Simulation summary

We ran DFT-r2SCAN on silicon on the Al sublattice at the Σ3 (111)[1$\bar{1}$0] symmetric tilt grain boundary in RuAl with the CsCl structure (solute coverage of 1.62 nm⁻²) (remark: the solute's site lies off the boundary plane) and found that its d$_{min}$(Si-Ru) is 2.40 Å, its d$_{min}$(Si-Al) is 3.00 Å, its Si solute Bader net charge is 0.63 e and its expansion normal to the boundary relative to the clean boundary is 0.00 Å. We ran DFT-r2SCAN on Si at the (10$\bar{1}$2)[1$\bar{2}$10] symmetric tilt grain boundary in hcp Ru (on Ru sites, solute coverage 5.84 atoms/nm²) and found that its d$_{min}$(Si-Ru) is 2.46 Å, its nearest-neighbour Si–Si spacing (minimum) is 2.70 Å, its Si solute Bader net charge is 0.65 e and its expansion normal to the boundary relative to the clean boundary is -0.19 Å.